Computed values

## SnAgSb (P3m1)
SCAN+rVV10 results
remark: doubtful: it includes the strain energy of another functional's geometry
formation energy from the elements: 0.12 eV per atom

## ordered Cu2ZnSiSe0.5S3.5 (Pm)
DFT (PBEsol) results
formation energy from the elements: -0.57 eV per atom

## Na2Mg2AsSb (P4mm)
PET-OMat-S (machine-learned potential) results
formation energy from the elements: -0.56 eV per atom

## Ti3S4Te2 (P3m1)
r²SCAN+D3(BJ) results
formation energy from the elements: -1.34 eV per atom

## Sc2In2BN5 (R3m)
HSE06 hybrid DFT results
formation energy from the elements: -0.28 eV per atom

## AlYSc2N4 (P4mm)
HSE06 hybrid DFT results
formation energy from the elements: -1.63 eV per atom

## HfSe2 (Pca21)
AM05 results
remark: doubtful: it includes the strain energy of another functional's geometry
formation energy from the elements: -1.16 eV per atom

## VSi (P213)
DFT-LDA results
formation energy from the elements: -0.51 eV per atom